Calculated properties

Task: estimate the HSE06 hybrid DFT result for CsRbNa2Cl4 (P2/m, no. 10).
Answer: calculated band gap 6.07 eV

Task: estimate the r2SCAN meta-GGA result for Ba5Pd2Ag (I4/mcm, no. 140).
Answer: CIELAB lightness L* 77, a* 1, b* value 15 and C* (CIELAB color) 15

Task: estimate the r2SCAN meta-GGA result for PdPtAl2 (Fm-3m, no. 225).
Answer: mean Bader charge on palladium atoms -1.39 e, mean Bader charge on platinum atoms -2.68 e and mean Bader charge on aluminum atoms 2.03 e

Q: What does r2SCAN meta-GGA give for LaCu4Si2 (Cmmm, no. 65)?
A: The mean Bader charge on lanthanum atoms is 1.50 e, the mean Bader charge on copper atoms is -0.18 e and the mean Bader charge on silicon atoms is -0.38 e.

Q: What does r2SCAN meta-GGA give for BaAuSn4 (Cmcm, no. 63)?
A: The mean Bader charge on barium atoms is 1.21 e, the mean Bader charge on gold atoms is -0.99 e and the mean Bader charge on tin atoms is -0.06 e.

Task: estimate the r2SCAN meta-GGA result for PmNpO4 (P4/mbm) (remark: 4f levels left out).
Answer: E above hull 8 meV atom⁻¹, ρ 9.12 g/cc and total magnetization excluding 4f moments 2 μB per formula unit

Task: estimate the r2SCAN meta-GGA result for TiNiAl2 (P4/mmm, no. 123).
Answer: maximum ρλ over the transport axes 25.7 ×10⁻¹⁶ Ω m²

Task: estimate the r2SCAN meta-GGA result for Hf3Au2Ga4 (C2/m, no. 12).
Answer: PDOS(EF) of hafnium 5d orbitals per eV per atom of Hf 0.81, PDOS(EF) of gold 5d orbitals per eV per atom of Au 0.12, PDOS(EF) of gallium 4s orbitals per eV per atom of Ga 0.012 and PDOS(EF) of gallium 4p orbitals per eV per atom of Ga 0.17

Task: estimate the r2SCAN meta-GGA result for Fe6Rh5Pd (Immm, no. 71).
Answer: average volume per atom 13.5 Å³/atom

Task: estimate the r2SCAN meta-GGA result for Ti6CoTe2 (P-62m, no. 189).
Answer: Drude plasma energy ħΩ_p 2.68 eV, root-mean-square Fermi velocity 2.49 ×10⁵ m/s, λ × ρ0 17.4 ×10⁻¹⁶ Ω m², min. plasma freq. 1.40 eV, largest principal plasma frequency 4.21 eV and electrical resistivity times electron mean free path (ρ·λ) for transport along the best axis 7.18 ×10⁻¹⁶ Ω m²

Task: estimate the r2SCAN meta-GGA result for TiAg2Zn4 (Cmmm, no. 65).
Answer: average volume per atom 15.5 Å³/atom

Q: What does r2SCAN meta-GGA give for CsYO2 (P63/mmc, no. 194)?
A: The E above hull is 0.0 meV atom⁻¹, the cohesive energy per atom is 5.51 eV atom⁻¹ and the ρ is 5.71 g/cc.

Q: What does r²SCAN+rVV10 give for C11H19Cl2NO3RuS2 (P-1, no. 2)?
A: The mean Bader charge on nitrogen atoms is -1.26 e, the mean Bader charge on hydrogen atoms is 0.10 e, the mean Bader charge on ruthenium atoms is 0.98 e, the mean Bader charge on carbon atoms is 0.08 e, the mean Bader charge on oxygen atoms is -1.28 e and the mean Bader charge on sulfur atoms is 1.30 e.

Task: estimate the r²SCAN + spin-orbit coupling result for C16H13NO2S (Cc).
Answer: valence-band spin-splitting energy 0.00 meV and conduction-band spin splitting 0.00 meV

Task: estimate the r2SCAN meta-GGA result for FeCo2Ni3 (P21/m, no. 11).
Answer: magnetic moment 1.43 μ_B/atom

Q: What does r2SCAN meta-GGA give for HfZr5In6 (Immm)?
A: The maximum ρλ over the transport axes is 17.5 ×10⁻¹⁶ Ω m².

Q: What does HSE06 hybrid DFT give for Ra2OsH6 (Fm-3m)?
A: The calculated smallest valence-to-conduction band separation at the same k-point is 3.26 eV, the calculated E_gap with SO coupling is 2.82 eV and the calculated Eg^dir (with SOC) is 3.01 eV.

Q: What does r²SCAN + spin-orbit coupling give for BaZnOSe (P3m1, no. 156)?
A: The Eg (r2SCAN+SOC) is 2.32 eV.

Q: What does r²SCAN+rVV10 give for Sr8AsP5 (I-4)?
A: The CIELAB lightness L* is 52, the a* is 1, the b* value is -20 and the C* (CIELAB color) is 20.

Task: estimate the r2SCAN meta-GGA result for Sr4Pt3Cu (Pmm2, no. 25) (remark: metallic, and in good metals electrons carry most of the heat).
Answer: B/G ratio 2.03, P-wave velocity VP 3.23 km s⁻¹, transverse sound velocity 1.76 km s⁻¹, average speed of sound 1.97 km s⁻¹, Debye temperature 196 K and minimum lattice thermal conductivity 0.42 W m⁻¹ K⁻¹

Task: estimate the r2SCAN meta-GGA result for Cs2CeCu3F12 (R-3m).
Answer: magnetic moment 0.06 μ_B/atom

Task: estimate the r2SCAN meta-GGA result for Ac2UNpO8 (P-1).
Answer: saturation magnetization 0.19 T

Task: estimate the r2SCAN meta-GGA result for Ba2PdF6 (Cmce, no. 64).
Answer: rigidity modulus 16.4 GPa, modulus of elasticity 45.2 GPa, negative ratio of transverse to axial strain 0.37, ρ 5.01 g/cc, bulk modulus of elasticity 60.0 GPa and universal anisotropy index (5G_V/GR + KV/KR − 6) 0.37

Task: estimate the r²SCAN+rVV10 result for Cs2DyTmSe4 (P2/m, no. 10) (remark: 4f levels left out).
Answer: calculated smallest valence-to-conduction band separation at the same k-point 2.09 eV